Computed values

Task: estimate the MACE-MPA-0 (machine-learned potential) result for Ge2SnSiO8 (space group P-1).
Answer: average volume per atom 10 Å³/atom